{"compound": "Mg1 S4 Sc1 Y1", "space_group": "Imma, orthorhombic", "method": "DFT (r2SCAN)", "remark": "without LO-TO splitting", "top zone-centre optical mode [cm⁻¹]": 350}
{"compound": "As2 Mg2 Zn1", "space_group": "P3m1, trigonal", "method": "DFT (r2SCAN)", "remark": "without LO-TO splitting", "top zone-centre optical mode [cm⁻¹]": 308}
{"compound": "MgGe(BO3)2", "space_group": "R-3", "method": "DFT (r2SCAN)", "remark": "without LO-TO splitting", "top zone-centre optical mode [cm⁻¹]": 1251}
{"compound": "Al1 Ba1 O5 Ta1", "space_group": "C2/c, monoclinic", "method": "DFT (r2SCAN)", "remark": "without LO-TO splitting", "top zone-centre optical mode [cm⁻¹]": 923}
{"compound": "Ag3 F8 Sb1", "space_group": "C222, orthorhombic", "method": "r²SCAN+rVV10", "remark": "has imaginary modes; without LO-TO splitting", "top zone-centre optical mode [cm⁻¹]": 665}
{"compound": "Cl2 F4 Na1 Sb1", "space_group": "P42/m, tetragonal", "method": "DFT (r2SCAN)", "remark": "without LO-TO splitting", "top zone-centre optical mode [cm⁻¹]": 623}
{"compound": "Ca6 Cu2 Sn7", "space_group": "C2/m, monoclinic", "method": "DFT (r2SCAN)", "remark": "without LO-TO splitting", "top zone-centre optical mode [cm⁻¹]": 196}
{"compound": "rorisite (CaClF)", "space_group": "P4/nmm", "method": "DFT (r2SCAN)", "remark": "without LO-TO splitting", "top zone-centre optical mode [cm⁻¹]": 349}
{"compound": "Ge1 Sc4 Se3", "space_group": "I4/mmm, tetragonal", "method": "DFT (r2SCAN)", "remark": "without LO-TO splitting", "top zone-centre optical mode [cm⁻¹]": 257}
{"compound": "Ca1 Hf1 O5 Si1", "space_group": "C2/c, monoclinic", "method": "DFT (r2SCAN)", "remark": "has imaginary modes; without LO-TO splitting", "top zone-centre optical mode [cm⁻¹]": 982}
{"compound": "Co1 Na1 O4 P1", "space_group": "Pnma, orthorhombic", "method": "r²SCAN+U", "remark": "has imaginary modes; without LO-TO splitting", "top zone-centre optical mode [cm⁻¹]": 1109}
{"compound": "Ca4 F2 O7 Si2", "space_group": "P21/c, monoclinic", "method": "DFT (r2SCAN)", "remark": "without LO-TO splitting", "top zone-centre optical mode [cm⁻¹]": 1063}